First-principles data

Se4VZr [P2_1] by PBEsol => near-Fermi-level density of states (DOS, window half-width ≈ 0.4 eV) 0.412 states/eV per atom, spin polarization P close to the Fermi level 65.27 %, maximum site-projected spin moment 1.141 μ_B
RbHgBr3 [C2/m], (001) surface, 15.3 Å film by r²SCAN => VBM depth below vacuum 6.62 eV
In2F3 [C2/m] by r²SCAN => E_f -2.26 eV per atom
ilmenite-type zinc metatitanate, Si atom occupying a Zn lattice site, 1 of 8 replaced by PBEsol => total spin moment per cell 2 μ_B, maximum site-projected spin moment 0.275 μ_B